Simulation summary

| compound | case | functional | shortest Zn-Co distance [Å] | shortest Zn-Si distance [Å] | expansion normal to the boundary, relative to the clean one [Å] |
|---|---|---|---|---|---|
| fluorite CoSi2 Σ11 (113)[1-10] symmetric tilt boundary with Zn replacing Si | boundary loaded with 2.13 solute atoms per nm² | r2SCAN | 2.47 | 2.51 | 0.03 |